First-principles data

crystal, symmetry, system, functional, result
ZrGeO₄, #12, -, HSE06+BSE, binding energy of the lowest direct exciton 0.679 eV; refractive index at 589 nm with excitons 2.028
beta-BaZrP₂O₈, -, -, HSE06+BSE, binding energy of the lowest direct exciton 1.117 eV; energy of the lowest bright exciton 5.038 eV; refractive index at 589 nm with excitons 1.809
Mg₂V₂O₇, #12, -, HSE06+BSE, binding energy of the lowest direct exciton 1.615 eV; energy of the lowest bright exciton 2.874 eV
K₂MgH₃F, #71, -1% biaxial strain in the (001) plane, HSE06+BSE, binding energy of the lowest direct exciton 0.830 eV; energy of the lowest bright exciton 4.202 eV; refractive index at 589 nm with excitons 1.878